We ran HSE06 on r2SCAN geometries on a Ga atom (bonded to 4 O; 2.66 Å from the defect) at an O vacancy holding two H (charge 0; as two H on metals; the missing O was bonded to 2 In and 1 Zn; nearest metals In at 2.0 Å, In at 2.1 Å, Zn at 2.2 Å, Ga at 2.9 Å and Zn at 3.3 Å) in amorphous InGaZnO4 generated with a cooling rate of 3 K/ps (remark: such values missed their lab check; a learned potential made the glass) and found that its quadrupole coupling C_Q of ⁷¹Ga is 21.7 MHz.